Formula, System, Functional, Remark, Y 3d5/2 chemical shift referenced to the substrate's own Y 3d5/2 line [eV], Initial-state Y 3d5/2 chemical shift referenced to the substrate signal [eV], Final-state (screening) contribution to the Y 3d5/2 binding energy shift from the substrate line [eV]
fluorinated (111)-oriented bixbyite Y2O3 surface with 3.1 μ-F per nm², "surface Y atom (bonded to 5 O, and to 2 O of the adsorbate; 1.4 Å below the adsorbate-free surface's top heavy atom) beside reacted hexafluoroacetylacetone (enol) (split into C5HF6O2 (on Y) and H (on O)), θ = 0.52 nm⁻²", r2SCAN ΔSCF on r2SCAN+rVV10 geometries, "its lab check passed, but had no case like this; other products may be lower; less sure for a transition metal in a compound", 0.55, 0.49, 0.06